Q: What does DFT (r2SCAN) give for cubic TaWZn4 in F-43m?
A: The shortest Zn–Zn bond length is 2.45 Å, the nearest-neighbour Ta–Zn distance is 2.88 Å and the nearest-neighbour W–Zn distance is 2.88 Å.

Q: What does r2SCAN+U+rVV10 shifted to the HSE06 gap give for monoclinic NiSbO2Cl in P21/m?
A: The n∞ is 2.16, the ε∞ is 4.66, the refractive index n (λ = 589 nm) is 2.23, the birefringence in the long-wavelength limit is 0.100, the birefringence at 589 nm is 0.113 and the Abbe no. is 22.

Q: What does DFT (r2SCAN) give for monoclinic Sr3La4O9 in Cc?
A: The ΔHf is -3.38 eV/atom.

Q: What does r2SCAN+rVV10 give for trigonal Rb3Li2NpCl9 in P-3m1?
A: The effective mass of holes in the a–b plane is 8.4 m₀ and the hole effective mass along c is 23 m₀.

Task: estimate the DFT (r2SCAN) result for tetragonal Fr2YbF4 in I4/mmm.
Answer: Yb 5d partial density of states at the Fermi level per eV per Yb atom 0.005, Yb 4f partial density of states at the Fermi level per eV per Yb atom 3.66 and F 2p partial density of states at the Fermi level per eV per F atom 0.009

Task: estimate the DFT (r2SCAN) result for tetragonal Ti2FePd in P4/mmm.
Answer: Ti 3d partial density of states at the Fermi level per eV per Ti atom 0.74, Fe 3d partial density of states at the Fermi level per eV per Fe atom 0.35 and Pd 4d partial density of states at the Fermi level per eV per Pd atom 0.24

Task: estimate the r2SCAN+rVV10 result for orthorhombic Ca2CdAsP in Cmc21.
Answer: hole effective mass along a 0.24 m₀, hole effective mass along the b axis 0.97 m₀ and hole effective mass along c 1.6 m₀

Task: estimate the DFT (r2SCAN) result for tetragonal ZrTiAs in I4/mmm.
Answer: rigidity modulus 77.2 GPa, Young's modulus E 197 GPa, Poisson's ratio ν 0.27, theoretical density 6.69 g/cm^3, bulk modulus B 145 GPa and universal anisotropy index (5G_V/GR + KV/KR − 6) 0.57

Task: estimate the DFT (r2SCAN) result for La2Cu3Ga4Sn in P-4m2.
Answer: average Bader charge of La 1.48 e, average Bader charge of Cu -0.51 e, average Bader charge of Ga -0.29 e and average Bader charge of Sn -0.27 e

Q: What does r2SCAN+rVV10 give for monoclinic GeSCl in Cm?
A: The cell volume per atom is 26.4 Å3/atom.

Task: estimate the hybrid DFT (HSE06) result for monoclinic Au2GaTe3 in Cc.
Answer: theoretical band gap 0.00 eV

Q: What does r2SCAN+rVV10 give for triclinic C24H48N2O2 in P-1?
A: The elastic tensor component C24 is -4.0 GPa, the elastic tensor component C25 is -0.8 GPa, the elastic tensor component C26 is -3.4 GPa, the elastic tensor component C34 is -2.5 GPa, the elastic tensor component C35 is 2.4 GPa and the elastic tensor component C36 is -0.8 GPa.

Task: estimate the r2SCAN+U result for trigonal NiCoPuO6 in P-31c.
Answer: EFG tensor eigenvalue Vzz for Ni -0.195 ×10²¹ V/m², quadrupole asymmetry parameter for nickel 0.00, Ni quadrupolar coupling constant CQ (absolute value) 0.765 MHz, highest NQR transition frequency for Ni 0.382 MHz, EFG tensor eigenvalue Vzz for Co -2.84 ×10²¹ V/m² and quadrupole asymmetry parameter for cobalt 0.00

Q: What does DFT (r2SCAN) give for tetragonal GdCo2Si2 in I4/mmm?
A: The DOS(EF) is 0.40 per eV per atom.

Q: What does r2SCAN+rVV10 give for triclinic C15H17N3O2 in P-1?
A: The number of electrons in occupied 2p states per N atom is 3.2 and the occupied N 2p band centre relative to the VBM is -5.86 eV.

Task: estimate the r2SCAN+U result for tetragonal MnZrTaO6 in P42nm.
Answer: total magnetic moment per atom 0.00 μ_B/atom